Simulation summary

According to DFT (PBEsol), BeZn2S3 [No. 44] has an E_f of -0.89 eV atom⁻¹.
At the HSE06 hybrid DFT level, NaSr2AcTeSe3 [Pm] shows an E_f of -2.00 eV atom⁻¹.
At the DFT (PBEsol) level, SrPdCl6 [R-3m] shows an E_f of -1.22 eV atom⁻¹.
At the DFT (PBEsol) level, SrPb4 [No. 139] shows a V/N of 34.5 Å³ per atom.
At the DFT-LDA level, Y2Cl2I3Br [No. 1] shows a V/N of 35.9 Å³ per atom.
At the HSE06 hybrid DFT level, TmBi2S4Br [P4/mmm] shows a DOS near E_F (about ±0.2 eV) of 0.589 states/eV per atom, a spin polarisation near the Fermi level of -79.67 % and a largest on-site spin moment of 1.665 μB.
According to r²SCAN+D3(BJ), InSbSeTe2 [No. 8] has a V/N of 29.8 Å³ per atom.
At the DFT-LDA level, BTaO4 [F-43m] shows a calculated E_gap of 4.73 eV.